K4OSe (P21/c, monoclinic) / r2SCAN+rVV10 shifted to the HSE06 gap / calculated excess of the optical onset over the energy gap 0.23 eV / photon energy at which the direct absorption coefficient reaches 10 μm⁻¹ 3.78 eV / α at 589 nm (direct transitions only) 0.00 per μm / ideal solar cell efficiency for a 0.5 μm thick absorber with direct absorption only 9.0 %